* LaAlS2 (space group Pmn21): PET-OMat-S (machine-learned potential) bulk modulus 49 GPa
* Fr2ZnF4 (space group I4/mmm): HSEsol+SOC calculated band gap 6.3 eV
* ordered Hg0.2Zn0.8Te (space group Imm2): DFT-r2SCAN formation energy -0.5 eV per atom
* ZrIn2Ga (space group I4/mmm): DFT-PBEsol density of states within about 0.2 eV of the Fermi level 0.307 states/eV per atom, mean Fermi velocity 7.078 10⁵ m/s, shear modulus (Hill average) 63.61 GPa, Young's modulus (Hill average) 156.2 GPa, elastic constant C11 162.0 GPa, elastic constant C12 89.81 GPa
* YSc2InN4 (space group I4/mmm), +1% uniaxial strain along [110]: DD-RSH-CAM calculated smallest direct gap 1.837 eV
* ordered Mg0.25Hg0.5Zn0.25Se (space group R3m), +2.4% uniaxial strain along [0001], other dimensions held: DFT-PBEsol lowest optical phonon at the zone centre (negative if imaginary) 21.21 cm⁻¹
* Te2AsPI2 (space group Pm): AFQMC cohesive energy 2.365 eV/atom
* Hf3Co2Cu (space group P4/mmm): DFT-PBEsol bulk modulus 166 GPa